First-principles data

| compound | symmetry | theory | volume [Å3/atom] |
|---|---|---|---|
| trigonal rubidium aluminum tungstate | P-3m1 | r2SCAN | 16.8 |